DFT results

* MgSr$_3$Ge$_2$ (#72), at 300 K: DFT-r2SCAN phonon frequency below which 50% of the heat is carried for a grain size of 100 nm 47 cm^-1, phonon frequency below which 90% of the heat is carried for a grain size of 100 nm 130 cm^-1
* IrNdSi$_3$ (#107), conduction-band electrons: DFT-HSE06 Seebeck coefficient at room temperature and a carrier concentration of 1e+18 cm⁻³ 4 μV K⁻¹, Seebeck coefficient at room temperature and a carrier concentration of 1e+19 cm⁻³ 4 μV K⁻¹, Seebeck coefficient at room temperature and a carrier concentration of 1e+20 cm⁻³ 4 μV K⁻¹, Seebeck coefficient at room temperature and a carrier concentration of 1e+21 cm⁻³ 4 μV K⁻¹
* KSbO2 (C2/c): DFT-r2SCAN vibrational Helmholtz energy A$_{vib}$ at 50 K 48 meV atom⁻¹, vibrational Helmholtz energy A$_{vib}$ at 100 K 45 meV atom⁻¹, vibrational Helmholtz energy A$_{vib}$ at 200 K 28 meV atom⁻¹, vibrational Helmholtz energy A$_{vib}$ at 298 K 3 meV atom⁻¹, vibrational Helmholtz energy A$_{vib}$ at 600 K -113 meV atom⁻¹, vibrational Helmholtz energy A$_{vib}$ at 1000 K -325 meV atom⁻¹
* AlAg$_6$F$_{12}$ (#148): DFT-r2SCAN mean onsite force constant of the silver atoms 114 N/m, mean onsite force constant of the aluminum atoms 343 N/m, mean onsite force constant of the fluorine atoms 84 N/m
* Mg$_2$Ca$_2$As$_2$O (#139), holes in the valence band: HSE06+SOC peak thermoelectric power factor per relaxation time at room temperature for a thermopower magnitude of 100 μV/K or more 9.0 ×10¹⁰ W/(m K² s)
* In$_2$S$_3$ (#169): r2SCAN+rVV10 vibrational Helmholtz energy A$_{vib}$ at 50 K 35 meV atom⁻¹, vibrational Helmholtz energy A$_{vib}$ at 100 K 31 meV atom⁻¹, vibrational Helmholtz energy A$_{vib}$ at 200 K 12 meV atom⁻¹, vibrational Helmholtz energy A$_{vib}$ at 298 K -18 meV atom⁻¹, vibrational Helmholtz energy A$_{vib}$ at 600 K -150 meV atom⁻¹, vibrational Helmholtz energy A$_{vib}$ at 1000 K -384 meV atom⁻¹
* Ru$_3$Mo (#187): DFT-r2SCAN room-temperature resistivity 18.0 uOhm cm
* AlCoCuSe$_4$ (#91), at 300 K: DFT-r2SCAN phonon frequency below which 50% of the heat is carried for a grain size of 100 nm 55 cm^-1, phonon frequency below which 90% of the heat is carried for a grain size of 100 nm 119 cm^-1